{"formula": "Hg₃Ga₃SbAs₂Te₃", "sg": "Cm", "xc": "HISS+SOC", "remark": "doubtful: it includes the strain energy of another functional's geometry", "mixing enthalpy with respect to R3m HgGaSbTe and R3m HgGaAsTe [meV atom⁻¹]": -1.157}
{"formula": "LaCuO3", "sg": "R-3c", "case": "-1.2% uniaxial strain along [0001]", "xc": "r2SCAN meta-GGA", "resistivity ρ at 300 K [μΩ·cm]": 27.8}
{"formula": "Hg₅S₄Te", "sg": "R3m", "xc": "PBEsol+D3(BJ)", "volume [Å3/atom]": 26.6}
{"formula": "Sr₂AgAs", "sg": "R3̄m", "xc": "mBJ", "hole conductivity effective mass (directional harmonic mean) [m0]": 1.616}
{"formula": "La₃YAg₄Te₈", "sg": "P1", "xc": "HSE06 hybrid DFT", "ρ [g/cm^3]": 6.274, "mean nearest-neighbour distance [angstrom]": 2.942, "a-axis length [angstrom]": 4.790, "cell length b [angstrom]": 7.229, "length of lattice vector c [angstrom]": 14.96, "avg. distance from Y to its 9 NNs [angstrom]": 3.338}
{"formula": "CrAu₈", "sg": "I4/mmm", "xc": "DFT (PBEsol)", "aggregate shear-wave velocity VS [km s⁻¹]": 1.215, "θD^el [K]": 160.6}
{"formula": "Sr₂ScBiO₆", "sg": "R3̄", "xc": "HSE06 hybrid DFT", "conduction-band effective mass [m0]": 0.61}
{"formula": "PtNi2Si4", "sg": "R-3m", "case": "at 9 GPa", "xc": "r2SCAN meta-GGA", "volume [Å3/atom]": 13.0}
{"formula": "La6As3P", "sg": "Cm", "xc": "MACE-MPA-0 (machine-learned potential)", "isotropic shear modulus μ (Hill approximation) [GPa]": 14.75, "aggregate Young's modulus Y (VRH) [GPa]": 38.63, "highest phonon frequency at q = 0 for the cell used in the calculation [1/cm]": 231.0, "mixing enthalpy with respect to P3̄m1 La₃P₂ and P3̄m1 La₃As₂ [meV atom⁻¹]": 0.205, "Poisson's ratio from the Hill-averaged bulk and shear moduli": 0.309, "longitudinal wave velocity of the polycrystalline aggregate [km s⁻¹]": 3.137}
{"formula": "SrZn₂PtGe", "sg": "I4mm", "xc": "r2SCAN meta-GGA", "ΔHf [eV/atom]": -0.63}
{"formula": "ZnIn2SnN4", "sg": "I-4", "xc": "DFT (PBEsol)", "isotropic shear modulus μ (Hill approximation) [GPa]": 58.59, "aggregate Young's modulus Y (VRH) [GPa]": 154.4, "C11 [GPa]": 185.1, "C12 [GPa]": 122.1, "C13 [GPa]": 119.5, "C33 [GPa]": 181.0}
{"formula": "Mo₂SiGe", "sg": "Cmmm", "xc": "DFT (PBEsol)", "aggregate shear-wave velocity VS [km s⁻¹]": 2.673, "θD^el [K]": 366.1}
{"formula": "Zn₅S₃Te₂", "sg": "C2", "xc": "HSE06 hybrid DFT", "calculated E_gap [eV]": 2.56}
{"formula": "YTiRu2", "sg": "P4/mmm", "xc": "r2SCAN meta-GGA", "volume [Å3/atom]": 16.8}
{"formula": "Be₃Zn₃S₅Se", "sg": "P3m1", "case": "+2% isotropic strain within the (0001) plane", "xc": "r2SCAN meta-GGA", "remark": "without LO-TO splitting", "highest-frequency Γ mode without LO–TO splitting [1/cm]": 625}
{"formula": "La5Si", "sg": "Cmmm", "xc": "r2SCAN+D3(BJ)-ATM", "ΔHf [eV/atom]": -0.19}
{"formula": "MgAg₂SnS₄", "sg": "P4̄2m", "case": "-2% isotropic strain within the (001) plane", "xc": "r2SCAN+D3(BJ)-ATM", "total energy per atom referenced to zero strain [meV atom⁻¹]": 3.086, "half-trace of the in-plane stress tensor (compression negative) [GPa]": -1.055}
{"formula": "Zn₂Al₃GaO₈", "sg": "R3̄m", "xc": "r2SCAN meta-GGA", "ΔHf [eV/atom]": -2.67}
{"formula": "AgGa₄AlTe₈", "sg": "P4̄2m", "xc": "HISS+SOC", "lowest optical phonon frequency at Γ (imaginary shown as negative) [1/cm]": 37.53}
{"formula": "ZrGeO₄", "sg": "Cmmm", "xc": "r2SCAN meta-GGA", "ρ [g/cm^3]": 5.657, "mean nearest-neighbour distance [angstrom]": 1.938, "a-axis length [angstrom]": 6.529, "cell length b [angstrom]": 6.682, "length of lattice vector c [angstrom]": 3.066, "Zr-site bond length averaged over the 6 nearest neighbours [angstrom]": 2.083}
{"formula": "Cd₂Zn₄S₂TeSe₃", "sg": "C2", "xc": "r2SCAN meta-GGA", "lowest optical phonon frequency at Γ (imaginary shown as negative) [1/cm]": 52.87, "mean high-frequency relative permittivity": 6.416, "zero-frequency electronic refractive index (directional average)": 2.533}
{"formula": "Ba₂RuZnO₆", "sg": "Fm3̄m", "case": "ε_[111] = -2%, uniaxial", "xc": "CHGNet 0.3.0 (machine-learned potential)", "remark": "not the ground state", "total energy per atom referenced to zero strain [meV atom⁻¹]": 2.285, "uniaxial tensile stress (negative in compression) [GPa]": -2.886}
{"formula": "Be3MgS2Se2", "sg": "R3m", "xc": "r2SCAN meta-GGA", "remark": "without LO-TO splitting", "highest-frequency Γ mode without LO–TO splitting [1/cm]": 618}
{"formula": "Ti₆CoCuRh₄", "sg": "I4/mmm", "xc": "DFT-LDA", "remark": "doubtful", "total magnetic moment per atom [μ_B/atom]": 0.06}
{"formula": "TaNbAsP", "sg": "Pmm2", "case": "-2% isotropic strain within the (001) plane", "xc": "SevenNet-l3i5 (machine-learned potential)", "lowest optical phonon frequency at Γ (imaginary shown as negative) [1/cm]": 60.56}
{"formula": "Ir₆SiGe", "sg": "I4̄2m", "xc": "PET-MAD-S 1.6 (machine-learned potential)", "remark": "without LO-TO splitting", "highest-frequency Γ mode without LO–TO splitting [1/cm]": 385}
{"formula": "CdZn₄Te₄S", "sg": "I4̄", "xc": "DFT-LDA", "θD^el [K]": 233.8}
{"formula": "Al₅SbAs₄", "sg": "Immm", "xc": "DFT-LDA", "D(E) averaged from about 0.2 eV below to about 0.2 eV above EF [states/eV per atom]": 0.390}
{"formula": "Ta₂Ti₃Mn", "sg": "R3̄m", "xc": "SCAN+rVV10", "D(E) averaged from about 0.2 eV below to about 0.2 eV above EF [states/eV per atom]": 0.807}
{"formula": "CaZrCl₆", "sg": "Fm3̄m", "xc": "r2SCAN meta-GGA", "volume [Å3/atom]": 35.1}
{"formula": "ScNi₄Cu", "sg": "F4̄3m", "case": "pressurized to 2 GPa", "xc": "HISS", "lowest optical phonon frequency at Γ (imaginary shown as negative) [1/cm]": 123.8}
{"formula": "Cu₂ScAlSe₄", "sg": "I4̄2m", "case": "+0.5% isotropic strain within the (001) plane", "xc": "vdW-DF3-opt1", "volume [Å3/atom]": 22.6}